RuRh2 (space group P-3m1), (11-20) surface, 5.3 Å film; HSE06; electron work function 4.8 eV